{"formula": "Au4TeSe5", "sg": "I4/m, no. 87", "case": "on the lattice of Ag4TeSe5", "xc": "TM", "mean density of states in a window of roughly ±0.2 eV centred on E_F [states/eV per atom]": 0.429}
{"formula": "In3Ga2As2Bi3", "sg": "R3m, no. 160", "xc": "DFT-HSE06", "formation energy per atom [eV per atom]": -0.1}